Calculated properties

Compound, Case, Theory, Remark, "log D (base 10, D in cm²/s) for the +1 charge state at 100 °C", "log D (base 10, D in cm²/s) for the +1 charge state at 200 °C", "log D (base 10, D in cm²/s) for the +1 charge state at 300 °C", "log D (base 10, D in cm²/s) for the +1 charge state at 400 °C"
interstitial H in amorphous In-Si-Zn-O with an In:Si:Zn atomic ratio of 3:1:2, independent structural model 6 with 145 atoms, HSE06 + transition-state theory with r²SCAN prefactors, "a learned potential made the glass; the activation energy is too high, to judge by measurements on In-Ga-Zn oxides", -16.1, -13.1, -11.2, -9.8